Calculated properties

Within HSE06+D3(BJ), rhombohedral CuSnS$_{3}$ (space group R$\bar{3}$) (-1.5% uniaxial strain along [0001]) is found to have a calculated energy gap of 0.0 eV.